Simulation summary

r²SCAN run on ordered InAs₀.₅P₀.₅ (P-4m2) finished: E_form = -0.38 eV per atom
r²SCAN run on Ba₂PdH₆ (Cmce) finished: E_form = -0.57 eV per atom
rev-vdW-DF2 run on TlInTeSe (Cm) finished: E_form = -0.39 eV per atom
r²SCAN run on AcCmO₃ (Pnma) finished: E_form = -3.52 eV per atom
r²SCAN+rVV10 run on B₈O₁₁Cl₂ (Cmc2₁) finished: E_form = -2.38 eV per atom
r²SCAN+rVV10 run on KAuSe (P-6m2) finished: E_form = -0.74 eV per atom
r²SCAN run on Os₄Be₂Si₃ (Cmmm) finished: E_form = -0.33 eV per atom
r²SCANh run on Li2SrTiO4 (I4mm) finished: E_form = -2.82 eV per atom
r²SCAN run on BaCdSn (C2/m) finished: E_form = -0.63 eV per atom
r²SCAN run on Pb₂Pd(SeO₃)₂Cl₂ (P2₁/c) finished: E_form = -1.04 eV per atom
HSEsol run on NaZnP (P2₁3) finished: E_form = -0.41 eV per atom
r²SCAN+rVV10 run on Cs2BaCaSb2 (Pccm) finished: E_form = -0.99 eV per atom
r²SCAN run on Bi₂O₂(SeO₃) (Aem2) finished: E_form = -1.17 eV per atom
r²SCAN run on Pd₅CuBi₂ (Pmma) finished: E_form = -0.18 eV per atom
GGA-PBE run on Y₄AsP₂ (P4/mmm) finished: E_form = -1.33 eV per atom
r²SCAN+rVV10 run on TaReTe₄ (Pmma) finished: E_form = -0.25 eV per atom
r²SCAN run on Ni₂MnTeO₆ (R3) finished: E_form = -1.32 eV per atom
r²SCAN run on TiMn₄BeGa₂ (I4₁/amd) finished: E_form = -0.23 eV per atom
r²SCAN run on CsNbBr₃ (P6₃/mmc) finished: E_form = -1.40 eV per atom
r²SCAN run on SrBiMn₂O₆ (I4mm) finished: E_form = -2.15 eV per atom
r²SCAN run on Na₂RuTeO₆ (R3) finished: E_form = -1.46 eV per atom
r²SCAN run on LiY₂CuGe₂ (P2₁/m) finished: E_form = -0.77 eV per atom
r²SCAN+U run on LiMg₂NiO₄ (P4/mmm) finished: E_form = -2.19 eV per atom
r²SCAN run on TiFe₂SiB (Cmcm) finished: E_form = -0.23 eV per atom
PBE+U run on Cs₂FeF₇ (Fm-3m) finished: E_form = -2.45 eV per atom
r²SCAN run on KAuS₂ (Cmcm) finished: E_form = -0.66 eV per atom
r²SCAN run on KCd4P3 (Cmcm) finished: E_form = -0.26 eV per atom
r²SCAN+rVV10 run on ThC₉ (P-3m1) finished: E_form = -0.03 eV per atom
r²SCAN run on NaCaScF₆ (P-3) finished: E_form = -3.96 eV per atom
r²SCAN run on KSrRu₄As₄ (P4/mmm) finished: E_form = -0.63 eV per atom
r²SCAN run on ZnIr₂Te₂Se₂ (I4₁md) finished: E_form = -0.40 eV per atom
r²SCAN run on RbKFe₄O₇ (P6₃mc) finished: E_form = -1.70 eV per atom